transition-state theory on ωB97M-V//r2SCAN+rVV10 predicts that the reaction Mo(CO)6 → Mo(CO)5* + CO at a full inhibitor layer of CF3COOH (bound by CF3COOH + NH2* → C2O2F3* + NH3; 3.4 per nm²), less one molecule per cell, on a-Si3N4 surface bearing 4.3 NH2 groups and 4.3 NH groups per nm² (1.16 nm² supercell, gas pressure 10 Pa) (remark: not checked against measurements; its edge-sharing tetrahedra may be unusually reactive; one patch of a glass that a learned potential made; the slab has a lower form; with estimated vibrations) has a log10 of the first-order rate constant for reaction of the adsorbed species, in s⁻¹, at 250 °C of -1.6.
transition-state theory on HSE06-D3(BJ)//r2SCAN+rVV10 gives the reaction O-[C5H13O2Si]* + Hf(MeCp)2Me(OMe) → O-Hf(MeCp)2(OMe)* + [C5H13O2Si]Me (Hf(MeCp)2Me(OMe) = methoxo(methyl)bis(methylcyclopentadienyl)hafnium) at a full inhibitor layer of trimethoxy(propyl)silane (bound by Si(nPr)(OMe)3 + H* → SiC5H13O2* + CH4O; 2.8 per nm²), less one molecule per cell, on amorphous SiO2 with 4.1 OH per nm² (1.45 nm² cell, gas at 10 Pa) (remark: not checked against measurements; a spectator ligand has slipped on or left its metal; an unconfirmed saddle; one patch of a glass that a learned potential made; the slab has a lower form; with estimated vibrations) a log10 of the first-order rate constant for reaction of the adsorbed species, in s⁻¹, at 250 °C of -12.9.